CoSi2 (space group Fm-3m) (fluorite-type structure, in shear on (001) along [100], other stresses relaxed) was studied in GGA-PBEsol, where its true shear stress (at 1.4% shear strain) equals 1.34 GPa, its true shear stress (at 3.5% shear strain) equals 3.19 GPa and its true shear stress (at 7% shear strain) equals 5.48 GPa.